Computed values

monoclinic RbAgHgBr5 (space group C2/c, monoclinic) was studied in r2SCAN+rVV10, where its EFG tensor eigenvalue V_zz for Ag equals -5.58 ×10²¹ V/m² and its asymmetry parameter η of the Ag EFG tensor equals 0.82.

Within r2SCAN+rVV10, monoclinic RbHgCl2F (space group P2_1/m, monoclinic) is found to have an EFG tensor eigenvalue V_zz for Hg of -35.8 ×10²¹ V/m² and an asymmetry parameter η of the Hg EFG tensor of 0.74.

tetragonal TiTa2Ir9 (space group P4/mmm, tetragonal) was studied in r²SCAN, where its EFG tensor eigenvalue V_zz for Ta equals -0.70 ×10²¹ V/m².

Within r2SCAN+rVV10, Ni5IrTe12 (space group C2/m) is found to have an EFG tensor eigenvalue V_zz for Ir of 9.85 ×10²¹ V/m², an asymmetry parameter η of the Ir EFG tensor of 0.05, a magnitude of the Ir quadrupole coupling constant of 194 MHz and a highest Ir NQR frequency of 97.2 MHz.

Within r²SCAN, rhombohedral Ag2AuF (space group R3m, rhombohedral) is found to have an EFG tensor eigenvalue V_zz for Au of 0.85 ×10²¹ V/m², an asymmetry parameter η of the Au EFG tensor of 0.00, a magnitude of the Au quadrupole coupling constant of 11.3 MHz and a highest Au NQR frequency of 5.64 MHz.

orthorhombic Y4C2Bi (space group Cmcm, orthorhombic) was studied in r²SCAN, where its EFG tensor eigenvalue V_zz for C equals -0.45 ×10²¹ V/m², its asymmetry parameter η of the C EFG tensor equals 0.70, its EFG tensor eigenvalue V_zz for Bi equals -14.1 ×10²¹ V/m², its asymmetry parameter η of the Bi EFG tensor equals 0.27, its magnitude of the Bi quadrupole coupling constant equals 144 MHz and its highest Bi NQR frequency equals 23.9 MHz.

Within r2SCAN+rVV10, monoclinic cesium tetrabromomercurate (Cs2HgBr4) (space group P2_1/c, monoclinic) is found to have an EFG tensor eigenvalue V_zz for Hg of -6.82 ×10²¹ V/m², an asymmetry parameter η of the Hg EFG tensor of 0.29, a magnitude of the Hg quadrupole coupling constant of 63.8 MHz and a highest Hg NQR frequency of 32.4 MHz.

Ba2IrBiN (space group P4/mmm) was studied in r2SCAN+rVV10, where its EFG tensor eigenvalue V_zz for Ir equals -62.9 ×10²¹ V/m² and its asymmetry parameter η of the Ir EFG tensor equals 0.00.

Zr2Pt2Al (space group P4/mbm) was studied in r²SCAN, where its EFG tensor eigenvalue V_zz for Pt equals 31.4 ×10²¹ V/m² and its asymmetry parameter η of the Pt EFG tensor equals 0.24.

tetragonal PdPt4InGe (space group P4/mmm, tetragonal) was studied in r²SCAN, where its EFG tensor eigenvalue V_zz for Pt equals -6.53 ×10²¹ V/m² and its asymmetry parameter η of the Pt EFG tensor equals 0.72.

tetragonal CrFe2Pt (space group I4/mmm, tetragonal) was studied in r²SCAN, where its EFG tensor eigenvalue V_zz for Pt equals -18.0 ×10²¹ V/m² and its asymmetry parameter η of the Pt EFG tensor equals 0.00.

Within r²SCAN, trigonal KTlIrF6 (space group P-31c, trigonal) is found to have an EFG tensor eigenvalue V_zz for Ir of -45.2 ×10²¹ V/m², an asymmetry parameter η of the Ir EFG tensor of 0.07, a magnitude of the Ir quadrupole coupling constant of 892 MHz and a highest Ir NQR frequency of 446 MHz.

orthorhombic BaAuScSe2S (space group Cmcm, orthorhombic) was studied in r²SCAN, where its EFG tensor eigenvalue V_zz for Au equals -4.14 ×10²¹ V/m² and its asymmetry parameter η of the Au EFG tensor equals 0.41.

Within r²SCAN, tetragonal AuGeAs2 (space group I-42d, tetragonal) is found to have an EFG tensor eigenvalue V_zz for Au of 8.85 ×10²¹ V/m², an asymmetry parameter η of the Au EFG tensor of 0.00, a magnitude of the Au quadrupole coupling constant of 117 MHz and a highest Au NQR frequency of 58.6 MHz.

orthorhombic KAuTe (space group Pmma, orthorhombic) was studied in r2SCAN+rVV10, where its EFG tensor eigenvalue V_zz for Au equals -40.3 ×10²¹ V/m² and its asymmetry parameter η of the Au EFG tensor equals 0.56.

Within r²SCAN, MgRh2Pt8 (space group C2/m) is found to have an EFG tensor eigenvalue V_zz for Rh of -0.41 ×10²¹ V/m² and an asymmetry parameter η of the Rh EFG tensor of 0.48.

monoclinic IrAuIn3 (space group P2, monoclinic) was studied in r²SCAN, where its EFG tensor eigenvalue V_zz for Ir equals -8.84 ×10²¹ V/m², its asymmetry parameter η of the Ir EFG tensor equals 0.76, its magnitude of the Ir quadrupole coupling constant equals 174 MHz, its highest Ir NQR frequency equals 95.2 MHz, its EFG tensor eigenvalue V_zz for Au equals -28.8 ×10²¹ V/m² and its asymmetry parameter η of the Au EFG tensor equals 0.44.

tetragonal Ba4Mg3Au (space group P4/mmm, tetragonal) was studied in r²SCAN, where its EFG tensor eigenvalue V_zz for Au equals -7.32 ×10²¹ V/m², its asymmetry parameter η of the Au EFG tensor equals 0.00, its magnitude of the Au quadrupole coupling constant equals 96.8 MHz and its highest Au NQR frequency equals 48.4 MHz.

Within r2SCAN+rVV10, PuNCl (space group R-3m) is found to have an EFG tensor eigenvalue V_zz for N of -0.75 ×10²¹ V/m², an asymmetry parameter η of the N EFG tensor of 0.28, a magnitude of the N quadrupole coupling constant of 0.371 MHz, a highest N NQR frequency of 0.304 MHz, an EFG tensor eigenvalue V_zz for Cl of 2.51 ×10²¹ V/m² and an asymmetry parameter η of the Cl EFG tensor of 0.24.

Within r²SCAN, tetragonal Au2ZrSn (space group P4/mmm, tetragonal) is found to have an EFG tensor eigenvalue V_zz for Au of 6.83 ×10²¹ V/m², an asymmetry parameter η of the Au EFG tensor of 0.65, a magnitude of the Au quadrupole coupling constant of 90.4 MHz and a highest Au NQR frequency of 48.3 MHz.

trigonal Ag7Au3Zn (space group P3m1, trigonal) was studied in r²SCAN, where its EFG tensor eigenvalue V_zz for Au equals -12.3 ×10²¹ V/m², its asymmetry parameter η of the Au EFG tensor equals 0.83, its magnitude of the Au quadrupole coupling constant equals 162 MHz and its highest Au NQR frequency equals 90.1 MHz.

Within r²SCAN, rhombohedral Ca2Pt3Al (space group R-3m, rhombohedral) is found to have an EFG tensor eigenvalue V_zz for Pt of -26.0 ×10²¹ V/m² and an asymmetry parameter η of the Pt EFG tensor of 0.88.

La3Mg3Pt2Cu (space group P-62m) was studied in r²SCAN, where its EFG tensor eigenvalue V_zz for Pt equals 27.2 ×10²¹ V/m² and its asymmetry parameter η of the Pt EFG tensor equals 0.00.

monoclinic Ag2AuGa2 (space group C2/c, monoclinic) was studied in r²SCAN, where its EFG tensor eigenvalue V_zz for Au equals 13.4 ×10²¹ V/m², its asymmetry parameter η of the Au EFG tensor equals 0.52, its magnitude of the Au quadrupole coupling constant equals 178 MHz and its highest Au NQR frequency equals 92.7 MHz.

rhombohedral Co2NiPtAl4 (space group R-3m, rhombohedral) was studied in r²SCAN, where its EFG tensor eigenvalue V_zz for Pt equals 2.35 ×10²¹ V/m².

tetragonal AgCuIrF6 (space group P4_2nm, tetragonal) was studied in r²SCAN, where its EFG tensor eigenvalue V_zz for Ag equals 1.99 ×10²¹ V/m².

Within r2SCAN+rVV10, trigonal Np(HPO3)2 (space group P-3m1, trigonal) is found to have an EFG tensor eigenvalue V_zz for O of 8.70 ×10²¹ V/m², an asymmetry parameter η of the O EFG tensor of 0.07, a magnitude of the O quadrupole coupling constant of 5.39 MHz and a highest O NQR frequency of 1.61 MHz.

Within r²SCAN, trigonal K2IrAgH6 (space group P-3m1, trigonal) is found to have an EFG tensor eigenvalue V_zz for Ir of 9.91 ×10²¹ V/m² and an asymmetry parameter η of the Ir EFG tensor of 0.00.

tetragonal BaAu2F8 (space group I-4, tetragonal) was studied in r²SCAN, where its EFG tensor eigenvalue V_zz for Au equals -16.9 ×10²¹ V/m², its asymmetry parameter η of the Au EFG tensor equals 0.16, its magnitude of the Au quadrupole coupling constant equals 224 MHz and its highest Au NQR frequency equals 113 MHz.

La2RuSi2 (space group C2/m) was studied in r²SCAN, where its EFG tensor eigenvalue V_zz for Ru equals -3.22 ×10²¹ V/m², its asymmetry parameter η of the Ru EFG tensor equals 0.48, its magnitude of the Ru quadrupole coupling constant equals 35.8 MHz and its highest Ru NQR frequency equals 10.3 MHz.

Within r²SCAN, IrVO5 (space group C2/c) is found to have an EFG tensor eigenvalue V_zz for Ir of 16.8 ×10²¹ V/m², an asymmetry parameter η of the Ir EFG tensor of 0.62, a magnitude of the Ir quadrupole coupling constant of 331 MHz and a highest Ir NQR frequency of 176 MHz.

Within r2SCAN+rVV10, monoclinic Tl2Hg2PdBr8 (space group C2/m, monoclinic) is found to have an EFG tensor eigenvalue V_zz for Hg of -48.3 ×10²¹ V/m², an asymmetry parameter η of the Hg EFG tensor of 0.29, a magnitude of the Hg quadrupole coupling constant of 452 MHz and a highest Hg NQR frequency of 229 MHz.